Computed values

| Compound | Symmetry | System | Method | Remark | Result |
|---|---|---|---|---|---|
| baddeleyite-type hafnium oxide | - | F–H complex (F_{i}–H_{i}), μ_tot(q = +1) = 1 μB, μ_tot(q = 0) = 0 μB | DFT (r2SCAN) | from an extrapolated curve; such barriers missed their lab check, and real ones can be far lower | Marcus barrier for conduction-band electron capture by the +1 charge state 1.60 eV |
| 4H-silicon carbide | - | missing Si atom (v_{Si}), quasi-cubic Si site, spin moment 2 μB in charge state -2 and 1 μB in charge state -3 | DD-r²SCAN | such barriers missed their lab check, and real ones can be far lower | Marcus barrier for conduction-band electron capture by the -2 charge state 0.05 eV |
| bixbyite indium oxide | Ia-3, #206 | Bi incorporated on the In sublattice (Bi_{In}), at the In site with 6 O neighbors (average distance 2.19 Å), spin moment 1 μB in the +1 charge state and 0 μB in the 0 charge state | hybrid DFT (HSE06) | such barriers missed their lab check, and real ones can be far lower | Marcus barrier for conduction-band electron capture by the +1 charge state 0.00 eV |
| zincblende Si0.5Ge0.5 | - | vacancy–F complex (v_{Si}–F_{i}), ordered compound, not a random alloy, M_tot(q = 0) = 1 μB, M_tot(q = -1) = 2 μB | DFT (r2SCAN) | the same atoms are lower as another defect; the spin is unsure; such barriers missed their lab check, and real ones can be far lower | Marcus barrier for conduction-band electron capture by the 0 charge state 0.21 eV; Marcus barrier for hole capture in charge state -1 0.30 eV |
| silicon | - | Pd substitutional (Pd_{Si}), μ_tot(q = +1) = 1 μB, μ_tot(q = 0) = 0 μB | hybrid DFT (HSE06) | the spin is unsure; other motions may carry the capture; the carrier changes its orbital on the way; such barriers missed their lab check, and real ones can be far lower | Marcus barrier for conduction-band electron capture by the +1 charge state 0.56 eV |
| germanium | - | vacancy–H complex (v_{Ge}–H_{i}), μ_tot(q = -1) = 0 μB, μ_tot(q = -2) = 1 μB | HISS | the spin is unsure; other motions may carry the capture; such barriers missed their lab check, and real ones can be far lower | Marcus barrier for hole capture in charge state -2 0.48 eV |
| α-quartz silica | - | interstitial Ir atom (Ir_{i}), net magnetization 2 μB (q = +1), 1 μB (q = 0), metastable geometry for q = +1 | DD-r²SCAN | the carrier changes its orbital on the way; such barriers missed their lab check, and real ones can be far lower | Marcus barrier for conduction-band electron capture by the +1 charge state 0.71 eV; Marcus barrier for hole capture in charge state 0 2.08 eV |
| monoclinic ZrO2 | P21/c | Hg on Zr's site, net spin 1 μB at charge +1 and 0 μB at charge 0, in a metastable form at charge +1 | hybrid DFT (HSE06) | the host also self-traps holes; such barriers missed their lab check, and real ones can be far lower | Marcus barrier for hole capture in charge state 0 0.00 eV |
| beta-Ga2O3 | C2/m | Ag on Ga's site, on the Ga site with 6 O neighbours at a mean 2.00 Å, net spin 2 μB at charge 0 and 1 μB at charge -1 | DFT (r2SCAN) | such barriers missed their lab check, and real ones can be far lower | Marcus barrier for conduction-band electron capture by the 0 charge state 0.04 eV |
| β-silicon nitride | P6_3/m, #176 | nitrogen–silicon divacancy (v_{N}–v_{Si}), at the N site with 3 Si neighbors (average distance 1.73 Å), spin moment 2 μB in the +1 charge state and 1 μB in the 0 charge state | HISS | the carrier changes its orbital on the way; such barriers missed their lab check, and real ones can be far lower | Marcus barrier for hole capture in charge state 0 0.07 eV |
| gallium nitride | - | In–vacancy complex (In_{Ga}–v_{N}), μ_tot(q = +1) = 0 μB, μ_tot(q = 0) = 1 μB | hybrid DFT (HSE06) | from an extrapolated curve; such barriers missed their lab check, and real ones can be far lower | Marcus barrier for conduction-band electron capture by the +1 charge state 0.10 eV; Marcus barrier for hole capture in charge state 0 2.11 eV |